formula  symmetry  functional  result
Ti3RuPd4  P4/mmm  DFT-r2SCAN  interband ε2 at 0.5 eV 51; interband ε2 at 0.75 eV 22; interband ε2 at 1 eV 14; interband ε2 at 1.25 eV 13; interband ε2 at 1.5 eV 19; interband ε2 at 2 eV 25
L12 Ni3Pt  Pm-3m  DFT-r2SCAN  main component Vzz of the EFG tensor at Ni 0.81 ×10²¹ V/m²; asymmetry parameter of the electric field gradient at Ni 0.00; absolute value of the nuclear quadrupole coupling constant of nickel 3.18 MHz; Ni NQR frequency ν_NQR (highest line) 1.59 MHz; main component Vzz of the EFG tensor at Pt 0.00 ×10²¹ V/m²
Pt3RhNb4  P4/mmm  DFT-r2SCAN  calculated energy band gap 0.00 eV
CuK2P2O7  Pnma  r2SCAN+U  energy above the hull (EAH) 0.0 meV per atom; theoretical density 2.93 g/cc